LaAu2In (P63/mmc), (10-10) surface, 12.5 Å film
functional: r2SCAN+D4+SOC
remark: doubtful: it includes the strain energy of another functional's geometry
surface energy: 1.27 J/m²

YNbSn (P4/nmm), (100) surface, 10.4 Å film
functional: PBEsol
surface energy: 1.62 J/m²

tetragonal CaNiSb2 (P4/nmm), (100)-oriented surface, 6.5 Å thick
functional: PBEsol
surface energy: 0.85 J/m²

FeCoSi (Pnma), (010) surface, 7.4 Å film
functional: MACE-MPA-0 (machine-learned potential)
surface energy: 2.36 J/m²

CaAuZn3 (Cmcm), (110) surface, 5.1 Å film
functional: r²SCAN
surface energy: 0.79 J/m²

rhombohedral LiVSe2 (R3m), (11-20)-oriented surface, 16.8 Å thick
functional: LDA
remark: doubtful: it includes the strain energy of another functional's geometry
surface energy: 1.09 J/m²

tetragonal B2NP (P-4m2), (100)-oriented surface, 10.1 Å thick
functional: TPSS
remark: doubtful: it includes the strain energy of another functional's geometry
surface energy: 1.09 J/m²

MoSi2-type Au2Al (I4/mmm), (100)-oriented surface, 6.7 Å thick
functional: HSE06
remark: doubtful: it includes the strain energy of another functional's geometry
surface energy: 1.26 J/m²

trigonal TaWN2 (P3m1), (11-20)-oriented surface, 6.0 Å thick
functional: PBEsol
remark: doubtful: the cells may differ in a second way, such as a distortion that only some of them made, so their differences needn't come from the stated change
surface energy: 1.41 J/m²

monoclinic ZnAl3 (C2/m), (010)-oriented surface, 4.2 Å thick
functional: r²SCAN
surface energy: 1.04 J/m²

SrNiSi (P213), (110) surface, 8.8 Å film
functional: PBEsol
surface energy: 1.13 J/m²

KInTe2 (I4/mcm), (100) surface, 4.3 Å film
functional: r2SCAN+SOC
surface energy: 0.19 J/m²

tetragonal LaYAl2 (P4/mmm), (110)-oriented surface, 15.5 Å thick
functional: r²SCAN
surface energy: 1.01 J/m²

orthorhombic Pb3Sn2SeTe4 (Imm2), (100)-oriented surface, 8.9 Å thick
functional: PBEsol
surface energy: 0.31 J/m²

orthorhombic BaCuGa2 (Cmcm), (001)-oriented surface, 10.6 Å thick
functional: HSE12s
remark: doubtful: it includes the strain energy of another functional's geometry
surface energy: 0.86 J/m²

TiV2Mn (Immm), (010) surface, 12.4 Å film
functional: MACE-MPA-0 (machine-learned potential)
surface energy: 2.28 J/m²